Computed values

crystal, space group, functional, remark, result
orthorhombic AlGa2N2As, "Imm2, no. 44", MACE-MPA-0 (machine-learned potential), doubtful: it relaxed to a cell whose proportions differ from the given one's by over 8%, "polycrystalline shear modulus in the Voigt-Reuss-Hill approximation 43.50 GPa; isotropic Young's modulus in the Voigt–Reuss–Hill (VRH) scheme 113.7 GPa; Poisson's ratio (Voigt–Reuss–Hill average) 0.306; theoretical Vickers hardness (H_v, empirical model) 6.569 GPa; longitudinal wave velocity of the polycrystalline aggregate 5.543 km s⁻¹; transverse sound velocity v_t of the polycrystalline aggregate 2.928 km s⁻¹"
monoclinic MnMg2I4Br2, "C2/m, no. 12", r2SCAN+rVV10, -, polycrystalline shear modulus in the Voigt-Reuss-Hill approximation 10.20 GPa; isotropic Young's modulus in the Voigt–Reuss–Hill (VRH) scheme 25.80 GPa; largest on-site spin moment 4.603 μB; mixing enthalpy with respect to P-31m Mg2MnI6 and P-31m Mg2MnBr6 8.821 meV/atom; Poisson's ratio (Voigt–Reuss–Hill average) 0.265
orthorhombic ordered CdSe0.25S0.75, "Amm2, no. 38", MACE-MPA-0 (machine-learned potential), -, polycrystalline shear modulus in the Voigt-Reuss-Hill approximation 12.21 GPa; isotropic Young's modulus in the Voigt–Reuss–Hill (VRH) scheme 33.68 GPa; mixing enthalpy with respect to P42/mnm CdSe and P42/mnm CdS 5.466 meV/atom; Poisson's ratio (Voigt–Reuss–Hill average) 0.379; longitudinal wave velocity of the polycrystalline aggregate 3.724 km s⁻¹; transverse sound velocity v_t of the polycrystalline aggregate 1.642 km s⁻¹
monoclinic Sc5CO5, "C2/m, no. 12", MACE-MPA-0 (machine-learned potential), -, polycrystalline shear modulus in the Voigt-Reuss-Hill approximation 107.8 GPa; isotropic Young's modulus in the Voigt–Reuss–Hill (VRH) scheme 263.2 GPa; Poisson's ratio (Voigt–Reuss–Hill average) 0.221; longitudinal wave velocity of the polycrystalline aggregate 8.781 km s⁻¹; transverse sound velocity v_t of the polycrystalline aggregate 5.255 km s⁻¹; Θ_D (elastic) 751.0 K
CaSn2Te3, P-3m1, MACE-MPA-0 (machine-learned potential), -, polycrystalline shear modulus in the Voigt-Reuss-Hill approximation 21.10 GPa; isotropic Young's modulus in the Voigt–Reuss–Hill (VRH) scheme 53.28 GPa; elastic constant C11 62.95 GPa; elastic constant C12 18.81 GPa; elastic constant C13 28.57 GPa; elastic constant C33 59.58 GPa
monoclinic Al5Ag3, "Cm, no. 8", EAM (force field), -, polycrystalline shear modulus in the Voigt-Reuss-Hill approximation 29.31 GPa; isotropic Young's modulus in the Voigt–Reuss–Hill (VRH) scheme 80.04 GPa; Poisson's ratio (Voigt–Reuss–Hill average) 0.365; longitudinal wave velocity of the polycrystalline aggregate 4.917 km s⁻¹; transverse sound velocity v_t of the polycrystalline aggregate 2.266 km s⁻¹; Θ_D (elastic) 297.5 K
monoclinic ZnBeTeS, "Cm, no. 8", r2SCAN meta-GGA, -, polycrystalline shear modulus in the Voigt-Reuss-Hill approximation 38.14 GPa; isotropic Young's modulus in the Voigt–Reuss–Hill (VRH) scheme 96.34 GPa; ω_max(Γ) of the simulation cell 512.3 cm⁻¹; mixing enthalpy with respect to R3m BeZnTe2 and R3m BeZnS2 67.22 meV/atom; Poisson's ratio (Voigt–Reuss–Hill average) 0.263; longitudinal wave velocity of the polycrystalline aggregate 5.053 km s⁻¹
rhombohedral Sn2HfS3Se3, "R3, no. 146", rVV10, -, polycrystalline shear modulus in the Voigt-Reuss-Hill approximation 15.75 GPa; isotropic Young's modulus in the Voigt–Reuss–Hill (VRH) scheme 40.89 GPa; elastic constant C11 94.23 GPa; elastic constant C12 35.30 GPa; elastic constant C13 15.94 GPa
tetragonal Al8Ru3FeNi4La4, "I-42m, no. 121", SevenNet-l3i5 (machine-learned potential), -, polycrystalline shear modulus in the Voigt-Reuss-Hill approximation 25.14 GPa; isotropic Young's modulus in the Voigt–Reuss–Hill (VRH) scheme 69.44 GPa; ω_max(Γ) of the simulation cell 351.9 cm⁻¹; mixing enthalpy with respect to P4/nmm LaNiRuAl2 and P4/nmm LaNiFeAl2 7.198 meV/atom; Poisson's ratio (Voigt–Reuss–Hill average) 0.381; longitudinal wave velocity of the polycrystalline aggregate 4.562 km s⁻¹
monoclinic Mg2TeCl2, "C2/m, no. 12", r2SCAN+D3(BJ), -, polycrystalline shear modulus in the Voigt-Reuss-Hill approximation 19.24 GPa; isotropic Young's modulus in the Voigt–Reuss–Hill (VRH) scheme 47.57 GPa; Poisson's ratio (Voigt–Reuss–Hill average) 0.236; longitudinal wave velocity of the polycrystalline aggregate 4.022 km s⁻¹; transverse sound velocity v_t of the polycrystalline aggregate 2.363 km s⁻¹; Θ_D (elastic) 271.0 K
rhombohedral NiPdPtFe, "R3m, no. 160", EAM (force field), -, polycrystalline shear modulus in the Voigt-Reuss-Hill approximation 54.69 GPa; isotropic Young's modulus in the Voigt–Reuss–Hill (VRH) scheme 149.2 GPa; elastic constant C11 283.9 GPa; elastic constant C12 150.2 GPa; elastic constant C13 122.4 GPa; elastic constant C33 287.7 GPa
MgZn3STe3, Amm2, PET-MAD-S 1.6 (machine-learned potential), -, polycrystalline shear modulus in the Voigt-Reuss-Hill approximation 20.93 GPa; isotropic Young's modulus in the Voigt–Reuss–Hill (VRH) scheme 54.65 GPa; Poisson's ratio (Voigt–Reuss–Hill average) 0.305; longitudinal wave velocity of the polycrystalline aggregate 3.932 km s⁻¹; transverse sound velocity v_t of the polycrystalline aggregate 2.081 km s⁻¹; Θ_D (elastic) 230.1 K
TaNbMo10, C2/m, PET-MAD-S 1.6 (machine-learned potential), -, polycrystalline shear modulus in the Voigt-Reuss-Hill approximation 89.51 GPa; isotropic Young's modulus in the Voigt–Reuss–Hill (VRH) scheme 228.8 GPa; ω_max(Γ) of the simulation cell 223.2 cm⁻¹; mixing enthalpy with respect to P-3m1 TaMo5 and P-3m1 NbMo5 -0.653 meV/atom; Poisson's ratio (Voigt–Reuss–Hill average) 0.278; longitudinal wave velocity of the polycrystalline aggregate 5.230 km s⁻¹
Ga2BN2P, Imm2, SevenNet-0 (machine-learned potential), -, polycrystalline shear modulus in the Voigt-Reuss-Hill approximation 34.30 GPa; isotropic Young's modulus in the Voigt–Reuss–Hill (VRH) scheme 93.07 GPa; Poisson's ratio (Voigt–Reuss–Hill average) 0.357; longitudinal wave velocity of the polycrystalline aggregate 5.600 km s⁻¹; transverse sound velocity v_t of the polycrystalline aggregate 2.644 km s⁻¹; Θ_D (elastic) 389.1 K
rhombohedral HgAsP, "R3m, no. 160", r2SCAN meta-GGA, -, polycrystalline shear modulus in the Voigt-Reuss-Hill approximation 13.28 GPa; isotropic Young's modulus in the Voigt–Reuss–Hill (VRH) scheme 33.76 GPa; elastic constant C11 96.02 GPa; elastic constant C12 19.96 GPa; elastic constant C13 6.99 GPa
cubic AgAuTiMg, "F-43m, no. 216", MACE-MPA-0 (machine-learned potential), -, polycrystalline shear modulus in the Voigt-Reuss-Hill approximation 37.61 GPa; isotropic Young's modulus in the Voigt–Reuss–Hill (VRH) scheme 99.68 GPa; elastic constant C11 115.8 GPa; elastic constant C12 84.73 GPa; elastic constant C44 66.95 GPa; Poisson's ratio (Voigt–Reuss–Hill average) 0.325
orthorhombic Ni5Co, "Cmmm, no. 65", SevenNet-0 (machine-learned potential), -, polycrystalline shear modulus in the Voigt-Reuss-Hill approximation 78.90 GPa; isotropic Young's modulus in the Voigt–Reuss–Hill (VRH) scheme 211.5 GPa; Poisson's ratio (Voigt–Reuss–Hill average) 0.340; longitudinal wave velocity of the polycrystalline aggregate 6.023 km s⁻¹; transverse sound velocity v_t of the polycrystalline aggregate 2.964 km s⁻¹; Θ_D (elastic) 447.4 K
rhombohedral CuCo3AlTa, "R3m, no. 160", EAM (force field), -, polycrystalline shear modulus in the Voigt-Reuss-Hill approximation 57.47 GPa; isotropic Young's modulus in the Voigt–Reuss–Hill (VRH) scheme 153.4 GPa; ω_max(Γ) of the simulation cell 404.6 cm⁻¹; mixing enthalpy with respect to F-43m TaAlCo4 and F-43m TaAlCu4 6.641 meV/atom; Poisson's ratio (Voigt–Reuss–Hill average) 0.335; longitudinal wave velocity of the polycrystalline aggregate 4.965 km s⁻¹
rhombohedral GeSi3C, "R-3m, no. 166", PET-OMat-S (machine-learned potential), -, polycrystalline shear modulus in the Voigt-Reuss-Hill approximation 60.12 GPa; isotropic Young's modulus in the Voigt–Reuss–Hill (VRH) scheme 146.8 GPa; elastic constant C11 156.6 GPa; elastic constant C12 32.94 GPa; elastic constant C13 49.58 GPa; elastic constant C33 227.8 GPa
orthorhombic InAuCu7, "Imm2, no. 44", PET-MAD-S 1.6 (machine-learned potential), -, polycrystalline shear modulus in the Voigt-Reuss-Hill approximation 46.06 GPa; isotropic Young's modulus in the Voigt–Reuss–Hill (VRH) scheme 122.7 GPa; ω_max(Γ) of the simulation cell 209.0 cm⁻¹; mixing enthalpy with respect to C2/m Au8In and C2/m Cu8In -9.155 meV/atom; Poisson's ratio (Voigt–Reuss–Hill average) 0.332; longitudinal wave velocity of the polycrystalline aggregate 4.172 km s⁻¹
tetragonal Ag4Au5Ge, "P4/mmm, no. 123", SevenNet-l3i5 (machine-learned potential), -, polycrystalline shear modulus in the Voigt-Reuss-Hill approximation 13.75 GPa; isotropic Young's modulus in the Voigt–Reuss–Hill (VRH) scheme 39.56 GPa; elastic constant C11 129.7 GPa; elastic constant C12 96.43 GPa; elastic constant C13 99.80 GPa; elastic constant C33 120.4 GPa
monoclinic BiNa2Rb4As, "C2/m, no. 12", DFT (PBEsol), -, polycrystalline shear modulus in the Voigt-Reuss-Hill approximation 7.71 GPa; isotropic Young's modulus in the Voigt–Reuss–Hill (VRH) scheme 19.35 GPa; ω_max(Γ) of the simulation cell 148.9 cm⁻¹; mixing enthalpy with respect to P63/mmc Rb2NaBi and P63/mmc Rb2NaAs 8.273 meV/atom; Poisson's ratio (Voigt–Reuss–Hill average) 0.254; longitudinal wave velocity of the polycrystalline aggregate 2.550 km s⁻¹
orthorhombic Cu2SiS2Se, "Imm2, no. 44", PET-MAD-S 1.6 (machine-learned potential), -, polycrystalline shear modulus in the Voigt-Reuss-Hill approximation 32.28 GPa; isotropic Young's modulus in the Voigt–Reuss–Hill (VRH) scheme 84.81 GPa; Poisson's ratio (Voigt–Reuss–Hill average) 0.314; longitudinal wave velocity of the polycrystalline aggregate 5.169 km s⁻¹; transverse sound velocity v_t of the polycrystalline aggregate 2.692 km s⁻¹; Θ_D (elastic) 338.9 K
monoclinic In8As2PSb5, "Cm, no. 8", PET-MAD-S 1.6+D3(BJ) (machine-learned potential), -, "polycrystalline shear modulus in the Voigt-Reuss-Hill approximation 21.63 GPa; isotropic Young's modulus in the Voigt–Reuss–Hill (VRH) scheme 56.66 GPa; ω_max(Γ) of the simulation cell 298.4 cm⁻¹; mixing enthalpy with respect to Cm In8P3Sb5 and Cm In8As3Sb5 -0.135 meV/atom; Poisson's ratio (Voigt–Reuss–Hill average) 0.310; theoretical Vickers hardness (H_v, empirical model) 3.266 GPa"
tetragonal SnPb4S5, "I4/m, no. 87", PET-OMat-S (machine-learned potential), -, polycrystalline shear modulus in the Voigt-Reuss-Hill approximation 26.42 GPa; isotropic Young's modulus in the Voigt–Reuss–Hill (VRH) scheme 67.81 GPa; elastic constant C11 110.9 GPa; elastic constant C12 29.67 GPa; elastic constant C13 15.67 GPa; elastic constant C33 125.0 GPa
monoclinic In2Ag2SeTe3, "C2, no. 5", PET-OMAD-S+D3(BJ) (machine-learned potential), -, polycrystalline shear modulus in the Voigt-Reuss-Hill approximation 12.27 GPa; isotropic Young's modulus in the Voigt–Reuss–Hill (VRH) scheme 33.88 GPa; Poisson's ratio (Voigt–Reuss–Hill average) 0.381
tetragonal Bi2CdSrK2, "P-4m2, no. 115", DFT (PBEsol), -, polycrystalline shear modulus in the Voigt-Reuss-Hill approximation 9.98 GPa; isotropic Young's modulus in the Voigt–Reuss–Hill (VRH) scheme 25.49 GPa; mixing enthalpy with respect to P4/nmm KSrBi and P4/nmm KCdBi -29.57 meV/atom; Poisson's ratio (Voigt–Reuss–Hill average) 0.277; longitudinal wave velocity of the polycrystalline aggregate 2.506 km s⁻¹; transverse sound velocity v_t of the polycrystalline aggregate 1.392 km s⁻¹
cubic SnTiSr2O6, "Fm-3m, no. 225", MACE-MPA-0+D3(BJ) (machine-learned potential), -, polycrystalline shear modulus in the Voigt-Reuss-Hill approximation 98.09 GPa; isotropic Young's modulus in the Voigt–Reuss–Hill (VRH) scheme 245.0 GPa; Poisson's ratio (Voigt–Reuss–Hill average) 0.249; longitudinal wave velocity of the polycrystalline aggregate 7.169 km s⁻¹; transverse sound velocity v_t of the polycrystalline aggregate 4.146 km s⁻¹; Θ_D (elastic) 586.7 K
Rb4AlIn3Bi4H4, P3m1, MACE-MPA-0 (machine-learned potential), -, polycrystalline shear modulus in the Voigt-Reuss-Hill approximation 9.35 GPa; isotropic Young's modulus in the Voigt–Reuss–Hill (VRH) scheme 24.21 GPa; elastic constant C11 39.43 GPa; elastic constant C12 17.37 GPa; elastic constant C13 13.18 GPa; elastic constant C33 21.22 GPa
tetragonal SnRhIrHf, "I-4m2, no. 119", HSE06 hybrid DFT, -, polycrystalline shear modulus in the Voigt-Reuss-Hill approximation 95.33 GPa; isotropic Young's modulus in the Voigt–Reuss–Hill (VRH) scheme 249.3 GPa; elastic constant C11 297.8 GPa; elastic constant C12 179.2 GPa; elastic constant C13 156.9 GPa; elastic constant C33 367.6 GPa
orthorhombic Sn3Ga12Sb6Te2S, "Fmm2, no. 42", DFT (PBEsol), doubtful: the smearing may have much effect on the result, polycrystalline shear modulus in the Voigt-Reuss-Hill approximation 25.74 GPa; isotropic Young's modulus in the Voigt–Reuss–Hill (VRH) scheme 65.20 GPa
monoclinic GaCdZnAgTe4, "Pm, no. 6", PET-MAD-S 1.6 (machine-learned potential), -, polycrystalline shear modulus in the Voigt-Reuss-Hill approximation 14.42 GPa; isotropic Young's modulus in the Voigt–Reuss–Hill (VRH) scheme 38.78 GPa; ω_max(Γ) of the simulation cell 211.1 cm⁻¹; mixing enthalpy with respect to Pm AgCd2GaTe4 and Pm AgZn2GaTe4 -0.929 meV/atom; Poisson's ratio (Voigt–Reuss–Hill average) 0.344; longitudinal wave velocity of the polycrystalline aggregate 3.265 km s⁻¹